Calculated properties

| compound | space group | method | remark | ΔE_mix vs. R-3 NaMnCl3 and R-3 LiMnCl3 [meV per atom] |
|---|---|---|---|---|
| NaLiMn2Cl6 | R3, no. 146 | r2SCANh | doubtful: it includes the strain energy of another functional's geometry | 4.108 |